Computed values

formula  case  method  remark  ¹⁷O quadrupolar coupling constant C_Q [MHz]
amorphous InGaZnO4 (cooled at 270 K/ps)  O atom (bonded to 1 In, 1 Ga and 2 Zn; to 2 In and 2 Zn without the defect; 3.47 Å from the defect) at an O vacancy holding one H (charge +1; as H on metal; the missing O was bonded to 1 In, 1 Ga and 2 Zn; nearest metals Ga at 1.9 Å, Zn at 2.0 Å, In at 2.1 Å, Zn at 2.6 Å and Ga at 3.5 Å)  LAK on r2SCAN geometries  such values missed their lab check; a learned potential made the glass  -1.64